{"formula": "amorphous InGaZnO4", "case": "O atom (bonded to 1 In, 1 Ga and 2 Zn; to 1 In, 1 Ga and 1 Zn without the defect; 3.24 Å from the defect) at an O vacancy with one H 2.1 Å away (charge -1; as H on metal; the missing O was bonded to 1 Ga and 2 Zn; the metals nearest to the vacant site are Zn at 1.4 Å, Ga at 1.6 Å, Zn at 2.8 Å, Zn at 3.4 Å and Zn at 3.6 Å)", "xc": "r2SCAN", "remark": "not checked against measurements; a learned potential made the glass; metals trap two of the electrons, and in HSE06 such forms are almost never as stable as charge +1; without the cell's charged background, about 0.2 eV higher per unit of positive charge; with the core hole its sign may differ", "initial-state O 1s binding-energy shift (relative to its element's mean in the defect-free film) [eV]": 0.41, "initial-state O 1s binding-energy shift (relative to the same atom without the defect) [eV]": 0.14}
{"formula": "the reactant complex of the gas-phase reaction MoO2Br2 + Si(NH2)(OSiH3)3 → MoO(OSi(OSiH3)3)(NH2)Br2", "case": "singlet; second reactant: a molecular model of an amino group on oxide; surface modeled: silicon oxynitride", "xc": "ωB97X-D3(BJ)", "Si-N distance (bond that the reaction breaks) [Å]": 1.76, "Si-N Mayer bond order (bond that the reaction breaks)": 1.06, "Mo-N distance (bond that the reaction forms) [Å]": 2.36, "Mo-N Mayer bond order (bond that the reaction forms)": 0.40, "Si-O distance (bond that the reaction forms) [Å]": 4.10, "Si-O Mayer bond order (bond that the reaction forms)": 0.00}
{"formula": "wurtzite beryllium oxide", "case": "complex of a titanium-for-beryllium substitution and a beryllium-site vacancy, in the lowest-energy configuration along its migration path", "xc": "HSE06", "remark": "a rival form or path lies close; not checked against measurements", "lowest principal value of the elastic dipole (positive if it expands the crystal) (charge 0) [eV]": 3.9, "middle principal value of the elastic dipole (positive if it expands the crystal) (charge 0) [eV]": 13.9, "highest principal value of the elastic dipole (positive if it expands the crystal) (charge 0) [eV]": 18.4}
{"formula": "zincblende gallium arsenide", "case": "complex of a gallium-on-arsenic antisite and a tellurium-for-arsenic substitution, lowest-energy configuration for each charge state", "xc": "DD-r²SCAN", "relaxation volume (charge 0) [Å³]": 17.0, "slope of the formation energy with tensile biaxial strain in the (001) plane (charge 0, minimum over orientations) [meV/%]": -100, "slope of the formation energy with tensile biaxial strain in the (001) plane (charge 0, maximum over orientations) [meV/%]": -73, "slope of the formation energy with tensile strain under uniaxial stress along [110] (charge 0, minimum over orientations) [meV/%]": -64, "slope of the formation energy with tensile strain under uniaxial stress along [110] (charge 0, maximum over orientations) [meV/%]": -8}